Calculated properties

Within HSE06, MnLiNaBr2Cl2 (Pm, no. 6) is found to have a transverse sound velocity v_t of the polycrystalline aggregate of 1.892 km s⁻¹ and a Debye temperature Θ_D from the average sound velocity of 215.6 K.

ScNa2SbSe2S2 (P2/m, no. 10) was studied in PET-OMat-S+D3(BJ) (machine-learned potential), where its transverse sound velocity v_t of the polycrystalline aggregate equals 2.740 km s⁻¹ and its Debye temperature Θ_D from the average sound velocity equals 321.5 K.

Bi3Y4La4Sb (I4mm, no. 107) was studied in SevenNet-l3i5 (machine-learned potential), where its transverse sound velocity v_t of the polycrystalline aggregate equals 1.360 km s⁻¹ and its Debye temperature Θ_D from the average sound velocity equals 143.9 K.

Within PBEsol, Ga3BP4 (Pmm2, no. 25) is found to have a transverse sound velocity v_t of the polycrystalline aggregate of 4.013 km s⁻¹ and a Debye temperature Θ_D from the average sound velocity of 508.1 K.

Co2NiGe2 (P-6m2, no. 187) was studied in PBEsol (remark: not the ground state), where its transverse sound velocity v_t of the polycrystalline aggregate equals 2.849 km s⁻¹ and its Debye temperature Θ_D from the average sound velocity equals 409.5 K.

Ru2IrRhCo5Pt (Cm) was studied in MACE-MPA-0 (machine-learned potential), where its transverse sound velocity v_t of the polycrystalline aggregate equals 3.220 km s⁻¹ and its Debye temperature Θ_D from the average sound velocity equals 454.1 K.

C3Sn3Si2 (Cm, no. 8) was studied in PET-MAD-S 1.6 (machine-learned potential), where its transverse sound velocity v_t of the polycrystalline aggregate equals 3.677 km s⁻¹ and its Debye temperature Θ_D from the average sound velocity equals 474.9 K.

Within HSE03, Li5Y3 (Amm2) (remark: doubtful) is found to have a transverse sound velocity v_t of the polycrystalline aggregate of 2.257 km s⁻¹ and a Debye temperature Θ_D from the average sound velocity of 254.3 K.

Within PET-OMAD-S (machine-learned potential), Pt3IrNb4Ca2 (Amm2, no. 38) (remark: doubtful: it relaxed to a cell whose proportions differ from the given one's by over 8%) is found to have a transverse sound velocity v_t of the polycrystalline aggregate of 1.940 km s⁻¹ and a Debye temperature Θ_D from the average sound velocity of 237.4 K.

Within PBEsol, Ni3PdPtFe5 (P4mm, no. 99) is found to have a transverse sound velocity v_t of the polycrystalline aggregate of 3.119 km s⁻¹ and a Debye temperature Θ_D from the average sound velocity of 454.4 K.

Within PBEsol, Fe2Sb3 (R-3c) is found to have a transverse sound velocity v_t of the polycrystalline aggregate of 2.288 km s⁻¹ and a Debye temperature Θ_D from the average sound velocity of 287.6 K.

ordered FrNa1.5Li0.5P (Pm, no. 6) was studied in PET-MAD-S 1.6 (machine-learned potential), where its transverse sound velocity v_t of the polycrystalline aggregate equals 1.306 km s⁻¹ and its Debye temperature Θ_D from the average sound velocity equals 139.5 K.

Within MACE-MPA-0 (machine-learned potential), Co4CuAgSn8 (C2/m) is found to have a transverse sound velocity v_t of the polycrystalline aggregate of 2.123 km s⁻¹ and a Debye temperature Θ_D from the average sound velocity of 262.7 K.

Within r2SCAN, Nb2TaSi2Ge4 (P1, no. 1) is found to have a transverse sound velocity v_t of the polycrystalline aggregate of 3.895 km s⁻¹ and a Debye temperature Θ_D from the average sound velocity of 512.4 K.

Within PET-OMat-S (machine-learned potential), ordered SrTe1.5Se1.5 (Cm, no. 8) is found to have a transverse sound velocity v_t of the polycrystalline aggregate of 1.256 km s⁻¹ and a Debye temperature Θ_D from the average sound velocity of 136.2 K.

Within PET-OMat-S (machine-learned potential), PtRu3Zr4Ge4 (Pm, no. 6) is found to have a transverse sound velocity v_t of the polycrystalline aggregate of 2.639 km s⁻¹ and a Debye temperature Θ_D from the average sound velocity of 341.7 K.

ordered YSc2In0.5Ga0.5C (I4/mmm, no. 139) was studied in PET-OMAD-S (machine-learned potential), where its transverse sound velocity v_t of the polycrystalline aggregate equals 3.968 km s⁻¹ and its Debye temperature Θ_D from the average sound velocity equals 483.4 K.

Within SevenNet-l3i5 (machine-learned potential), Mo5CrZrP4 (Amm2, no. 38) is found to have a transverse sound velocity v_t of the polycrystalline aggregate of 2.933 km s⁻¹ and a Debye temperature Θ_D from the average sound velocity of 400.5 K.

Within PET-MAD-S 1.6 (machine-learned potential), Ga4Au3CuSc4 (Pm, no. 6) is found to have a transverse sound velocity v_t of the polycrystalline aggregate of 2.122 km s⁻¹ and a Debye temperature Θ_D from the average sound velocity of 271.0 K.

TlNa4I5 (Immm, no. 71) was studied in PBEsol, where its transverse sound velocity v_t of the polycrystalline aggregate equals 1.362 km s⁻¹ and its Debye temperature Θ_D from the average sound velocity equals 138.7 K.

AgPtPd2O6 (Cmmm, no. 65) was studied in MACE-MPA-0 (machine-learned potential), where its transverse sound velocity v_t of the polycrystalline aggregate equals 2.458 km s⁻¹ and its Debye temperature Θ_D from the average sound velocity equals 359.3 K.

Within PET-MAD-S 1.6 (machine-learned potential), ordered SrIrSi2.5Ge0.5 (Amm2, no. 38) is found to have a transverse sound velocity v_t of the polycrystalline aggregate of 2.668 km s⁻¹ and a Debye temperature Θ_D from the average sound velocity of 334.2 K.

Within MACE-MPA-0 (machine-learned potential), NbTa6W2 (Immm) is found to have a transverse sound velocity v_t of the polycrystalline aggregate of 1.908 km s⁻¹ and a Debye temperature Θ_D from the average sound velocity of 246.0 K.

Nb3V2W3 (Cmmm) was studied in r2SCAN, where its transverse sound velocity v_t of the polycrystalline aggregate equals 1.919 km s⁻¹ and its Debye temperature Θ_D from the average sound velocity equals 256.9 K.